Calculations on K2NiAs2 (Cmcm) with DFT (r2SCAN) yield a density of 3.62 g/cm³, an energy relative to competing phases of -26 meV atom⁻¹ and an energy of cohesion of 2.95 eV per atom.
Calculations on InGaTiO5 (P-1) with r2SCAN+U yield a density of 5.85 g/cm³.
With hybrid DFT (HSE06), we obtain for BiGaO3 (Pc) (remark: with a line 80% as strong at 433 cm⁻¹) a wavenumber of the most intense infrared band (HSE06) of 288 1/cm.
With DFT (r2SCAN), we obtain for LiMnTe2 (P-3m1) a cell volume per atom of 24 Å3/atom.
With DFT (r2SCAN), we obtain for Tm3ScS6 (Ia-3) a density of 5.24 g/cm³ and an energy relative to competing phases of 13 meV atom⁻¹.
With DFT (r2SCAN), we obtain for Al2Hf3N5 (P6_3/mmc) a magnetic moment per atom of 0.0 μB per atom.
With DFT (r2SCAN), we obtain for FeCo4Ge (C2/m) a cell volume per atom of 11 Å3/atom.
Calculations on Fe2Ti8O19 (C2/m) with r2SCAN+U yield a density of 4.37 g/cm³ and an energy relative to competing phases of 20 meV atom⁻¹.
With DFT (r2SCAN), we obtain for Nb3As (P4_2/n) a density of 8.46 g/cm³, an energy relative to competing phases of -29 meV atom⁻¹, an energy of cohesion of 6.05 eV per atom and a density of states at the Fermi energy of 0.60 per eV per atom.
With GW (G₀W₀@r2SCAN), we obtain for Li6Ba6In6NHOF36 (P1) (start: r²SCAN) a calculated band gap of 6.0 eV.
Calculations on Zr2VFe3 (P63/mmc) with DFT-PBEsol yield a calculated band gap of 0.0 eV.
With DFT (r2SCAN), we obtain for Co2SiO4 (I-42d) a magnetic moment per atom of 0.0 μB per atom.
Calculations on Nb2S3 (Pnnm) with r2SCAN+rVV10 (remark: the magnetic order is undecided) yield a largest atomic magnetic moment of 0.40 μB, a net magnetization of 0.00 T, a spin polarization ratio at the Fermi energy (absolute value) of 0.00 % and an energy gain of the FM state over the most stable alternative spin configuration of -3.2 meV per magnetic atom.
Calculations on Zn2OSe (I-42d) with r2SCAN+rVV10 yield a density of 5.78 g/cm³, an energy relative to competing phases of 96 meV atom⁻¹ and an energy of cohesion of 3.38 eV per atom.
With DFT (r2SCAN), we obtain for TaW2N5 (Pca2_1) a density of 11.48 g/cm³, an energy relative to competing phases of 73 meV atom⁻¹ and an energy of cohesion of 6.68 eV per atom.
With DFT (r2SCAN), we obtain for Co3IrPt2 (P4/mmm) a cell volume per atom of 13 Å3/atom.
With DFT (r2SCAN), we obtain for Cu4GeO4 (P4_2/n) a density of 5.99 g/cm³, an energy relative to competing phases of 90 meV atom⁻¹ and an energy of cohesion of 4.28 eV per atom.
With r2SCAN+U+rVV10, we obtain for Cs4MnCl6(10-11) surface (R-3c) a specific surface energy of 0.3 J/m2.
With DFT (r2SCAN), we obtain for Cu3TeS (Im-3) a ΔHf of 0.1 eV per atom.
Calculations on CuInZrTe4 (Pm) with r2SCAN+rVV10 yield a calculated band gap of 0.0 eV.
Calculations on Pt2NiIn (I4/mmm) with DFT (r2SCAN) yield a G-modulus of 67 GPa and an E of 181 GPa.
Calculations on SrCa3Fe4Sn12 (Pm-3n) with DFT (r2SCAN) yield a largest atomic magnetic moment of 2.47 μB, a net magnetization of 0.00 T, a spin polarization ratio at the Fermi energy (absolute value) of 0.00 % and an energy gain of the FM state over the most stable alternative spin configuration of -54.5 meV per magnetic atom.
With r2SCAN+rVV10, we obtain for SnMoN2 (P-3m1) a ΔHf of -0.3 eV per atom.
With r2SCAN+rVV10, we obtain for TaVSbTe6 (C2/c) a magnetic moment per atom of 0.0 μB per atom.